Simulation summary

Crystal & System & Method & Remark & E$_B$(Hf 4f7/2) (adsorbate-free surface E$_{vac}$ = 0, calibrated to one experimental line) [eV] \\
\hline
hydroxylated monoclinic HfO$_2$($\bar{1}$11) surface (2.3 terminal OH/nm², 2.3 bridging OH/nm²) & surface Hf atom (bonded to 6 O, and to C of the adsorbate; 1.5 Å below the adsorbate-free surface's top heavy atom; one of 2 alike) beside intact adsorbed MgCp2, θ = 0.76 nm⁻² & HSE06 ΔSCF on r2SCAN+rVV10 geometries & its lab check passed, but had no case like this; partly dissociated, with a bond stretched by over 18%; its calibration, in a metal, may not carry over; less sure for a transition metal in a compound & 21.32 \\